First-principles data

compound & space group & theory & theoretical E_gap [eV] \\
\hline
Sb2Zn3 & Pn-3m & revTPSS & 0.00 \\